Calculated properties

compound & symmetry & functional & remark & net moment [μB per atom] \\
\hline
Ni3PtH & Pm-3m & DFT-r2SCAN & - & 0.40 \\
cubic B9 Gd1 & Pm-3m & DFT-r2SCAN & - & 0.00 \\
FeB-type LaCu & - & DFT-r2SCAN & - & 0.00 \\
TlHgBr3 & Cmcm & r²SCAN+rVV10 & - & 0.00 \\
trigonal B5 P1 S4 & P3m1 & DFT-HSE06 & - & 0.00 \\
orthorhombic Co2 Si3 Ta3 & Cmcm & DFT-r2SCAN & - & 0.00 \\
SiPN3 & Pna21 & r²SCAN+rVV10 & - & 0.00 \\
orthorhombic K1 O6 Ta1 Te1 & Imma & r²SCANh & - & 0.00 \\
tetragonal Fe1 Ge1 Sb2 & I-42d & DFT-r2SCAN & - & 0.00 \\
Cd(OH)2 & Cmc21 & r²SCAN+D3 & - & 0.00 \\
W3Ru4SnB2 & P4/mbm & DFT-PBE & - & 0.00 \\
orthorhombic Ag1 Bi2 I3 O2 & C2221 & r²SCAN+rVV10 & - & 0.00 \\
tetragonal Ni4 W1 & I4/m & DFT-PBE & - & 0.00 \\
T′-Nd2CuO4 & I4/mmm & DFT-PBE & 4f moments left out & 0.00 \\
tetragonal As2 Li2 Sr1 & I4/mmm & DFT-PBE & - & 0.00 \\
hexagonal Cs1 Cu3 P2 & P63/mmc & DFT-r2SCAN & - & 0.00 \\
Ti2MnSi2 & C2/m & DFT-r2SCAN & - & 0.00 \\
triclinic B6 Cu1 S2 Si1 & P-1 & r²SCAN+rVV10 & - & 0.00 \\
cubic As1 Gd1 Ni1 & F-43m & DFT-r2SCAN & - & 0.00 \\
Tl3WO3F3 & Cm & r²SCAN+rVV10 & - & 0.00 \\
TaSCl3 & C2/m & r²SCAN+rVV10 & - & 0.00 \\
rhombohedral Cu2 Eu2 Na1 P3 & R-3m & DFT-PBE & - & 1.59 \\
FeMoO5 & P-1 & r²SCAN+U & - & 0.14 \\
monoclinic O6 Ra1 Th1 Ti2 & P21 & r²SCAN+U & - & 0.20 \\